DFT results

DFT-HSE06 predicts that beta-aluminum titanate has a computed VBM–CBM gap of 4.8 eV.
DFT-HSE06 predicts that Sr₂W₂N₅ (Ima2, #46) has a mass per unit volume of 7.80 g/cc and a formation energy with respect to competing phases of 63 meV per atom.
DFT-HSE06 gives Cd₂BeTe₃ (Cmc2₁, #36) an atomic volume of 30 A^3/atom.
DFT-r2SCAN gives FeCo₃Al₂ (P3̄m1, #164) a mass per unit volume of 7.01 g/cc, a formation energy with respect to competing phases of 26 meV per atom, a cohesive energy of the solid of 4.75 eV atom⁻¹ and a total density of states (TDOS) at EF of 0.34 per eV per atom.
DFT-r2SCAN gives Zr₂CoCuSn₂ (P3m1, #156) an energy width of the hyperbolic regime of 0.00 eV, a C*ab of 2, a L* value of 75.6, a color coordinate a* of 0.00, a b* value of 2 and a flat-surface solar absorptance of 49 %.
an optimally tuned hybrid (PBE-based) gives zinc cyanamide (ZnCN₂) (I4̄2d, #122) a tuned short-range exact-exchange mixing parameter of 30.1 % and a spread of the Wannier function used for tuning of 1.20 Å².
anisotropic Eliashberg theory in r2SCAN predicts that Nb5Al2C3 (R-3m) has a superconducting transition temperature from anisotropic Eliashberg theory in r2SCAN, including any correction for spin-orbit coupling of 0.8 K.
BSE on r2SCAN predicts that nitrosyl bromide (NOBr) (P2₁/c, #14) has a N K-edge XLD of 16.56 Mb and a redshift of the first nitrogen K-edge peak from the conduction band onset by the Bethe-Salpeter equation of 3.1 eV.